Simulation summary

Compound & Symmetry & Theory & ε″ (interband, 0.5 eV) & ε″ (interband, 0.75 eV) & ε″ (interband, 1 eV) & ε″ (interband, 1.25 eV) & ε″ (interband, 1.5 eV) & ε″ (interband, 2 eV) \\
\hline
AgZn$_2$Al$_3$ & Cmc2$_1$ & DFT-r2SCAN & 75 & 51 & 53 & 56 & 54 & 42 \\